Simulation summary

| crystal | symmetry | system | functional | result | experiment |
|---|---|---|---|---|---|
| fluorite CaF₂ | - | started as Immm | r²SCAN | ΔE vs. fluorite phase 0.01 meV per atom; Voigt-Reuss-Hill Poisson ratio ν_VRH 0.288; longitudinal wave velocity of the polycrystalline aggregate 6.862 km s⁻¹; polycrystalline transverse sound velocity 3.746 km s⁻¹; Debye temperature from elastic constants 522.4 K | Poisson's ratio 0.28 (single crystal, typical value), longitudinal speed of sound 6.674 km/s (fluorite, 295.5 K, Hill average of single-crystal constants, pulse ultrasonic), transverse speed of sound 3.66 km/s (fluorite, polycrystal), Debye temperature 474 K (representative value) |
| cubic BaF₂ | Fm-3m, no. 225 | started as C2/m | BLYP | ΔE vs. fluorite phase -0.03 meV per atom | - |